First-principles data

Q: What does a calculation of effective masses (r2SCAN on HSE06's structure, without spin-orbit coupling) give for GaMg<sub>2</sub>O<sub>6</sub>Sb (space group #146)?
A: The r²SCAN mean hole effective mass m<sub>h</sub>* is 3.47 m₀, the conduction-band density of states effective mass is 0.36 m₀, the smallest principal value of the conduction-band effective mass tensor is 0.34 m₀, the heaviest principal electron mass is 0.38 m₀, the splitting between the lowest and next conduction bands at the conduction band minimum is 4.52 eV and the hole density-of-states effective mass is 9.45 m₀.